Computed values

We ran DFT (r2SCAN) on Mg on Ga's site next to O on P's site in zinc-blende GaP (space group F-43m) (in its lowest form at each charge) (remark: not checked against measurements) and found that its Ω_rel for q = -2 with E_F at the valence-band maximum is -8.9 Å³, its relaxation volume in charge state -2 with the Fermi level at the conduction band minimum is -2.7 Å³, its lower bound over defect orientations of the formation energy change per unit tensile biaxial strain in the (001) plane, charge -2, Fermi level at VBM is 14 meV/%, its max. slope of formation energy vs. (001) biaxial tensile strain across orientational variants of the defect, q = -2, E_F = VBM is 138 meV/%, its rate of change of the formation energy with uniaxial-stress tensile strain along [110], q = -2, Fermi energy at the valence band edge, lowest value over orientations is -43 meV/% and its max ∂E_form/∂ε for [110] uniaxial stress, tension positive, maximum taken over orientations, charge state q = -2, ε_F = VBM is 86 meV/%.

We ran r2SCAN ΔSCF on a Hg_Ti center in rutile titanium(IV) oxide (space group P42/mnm, tetragonal) (charge -2, atom: O with 2 Ti at 1.86 to 1.87 Å and 1 Hg at 2.14 Å, 2.1 Å from the defect) (remark: such values missed their lab check) and found that its O 1s binding energy shift with respect to the pristine bulk is 0.10 eV, its O 1s initial-state CLS vs. defect-free bulk is 0.16 eV and its core-hole screening component of the oxygen 1s XPS chemical shift vs. the defect-free crystal is -0.06 eV.

We ran HSE06 ΔSCF on r2SCAN+rVV10 geometries on a surface In atom (bonded to 3 P, and to F of the adsorbate; 0.3 Å below the adsorbate-free surface's top heavy atom) beside reacted ClF3 (split into Cl (on In and P), 2 × F (on In) and F (on P)) on bare InP(110) surface (θ = 0.68 nm⁻²) (remark: its lab check passed, but had no case like this; its calibration, in a metal, may not carry over; other products may be lower) and found that its In 3d5/2 BE (vs. E_vac of the adsorbate-free surface, one-point calibration to experiment) is 449.36 eV.

We ran detailed balance with unit sticking on rev-vdW-DF2 on CH3CHCH2 adsorbed on Rh(100) (remark: this method missed its lab check on binding energies) and found that its log10 k_des(200 °C) in s⁻¹ is 2.0, its log10 k_des(300 °C) in s⁻¹ is 4.6 and its log10 k_des(400 °C) in s⁻¹ is 6.4.

When the reaction Al(CH3)2Cl* → Al(CH3)2* + Cl* on Al/Ni-terminated NiAl(110) precovered with 8.5 CO per nm² (0.94 nm² cell) is calculated with rev-vdW-DF2 (remark: the saddle has no imaginary mode on a rigid slab), the length of the breaking Al-Cl bond in the transition state is 3.26 angstrom, the total net Bader charge of the adsorbed species in the TS geometry is 0.13 e and the zero-point energy contribution to the forward activation barrier is -0.01 eV.

When the Sc_Hf-Li_i complex in monoclinic hafnium(IV) oxide (charge 0, atom: O with 2 Hf at 2.05 to 2.12 Å, 1 Li at 2.09 Å and 1 Sc at 2.12 Å, 2.1 Å from the defect) is calculated with r2SCAN ΔSCF (remark: such values missed their lab check), the oxygen 1s core-electron binding energy minus its value at the same site in the defect-free lattice is -0.23 eV, the O 1s core-level binding energy shift relative to the average over O sites in the perfect crystal is -0.47 eV, the O 1s BE shift due to initial-state effects, relative to the same lattice site in the pristine bulk is -0.21 eV and the ΔE_B(O 1s) due to final-state effects (vs. the same site in the pristine host) is -0.02 eV.

When a C atom (bonded to 2 C and 2 Co) of intact adsorbed dicobalt hexacarbonyl tert-butylacetylene on Al2O3(0001) (α phase, clean surface) (θ = 0.73 nm⁻²) is calculated with r2SCAN ΔSCF on r2SCAN+rVV10 geometries (remark: not checked against measurements; a bond of the surface opens), the core-level C 1s binding-energy shift (relative to C bonded to 2 C and 2 Co in gaseous CCTBA) is -0.17 eV, the initial-state part of the C 1s shift (relative to C bonded to 2 C and 2 Co in gaseous CCTBA) is 0.79 eV and the final-state (screening) part of the C 1s shift (relative to C bonded to 2 C and 2 Co in gaseous CCTBA) is -0.96 eV.

When SiH3Cl* → SiH3* + Cl* on Si-terminated TaSi2(10-12) with 11.8 Si/nm² preadsorbed (lateral cell area: 1.53 nm²) is calculated with optB88-vdW//rev-vdW-DF2 (remark: the same calculation in rev-vdW-DF2 missed its lab check on clean surfaces' barriers; it binds differently on the clean surface), the change in transition-state energy from the clean surface, with both energies relative to the gas is 0.50 eV.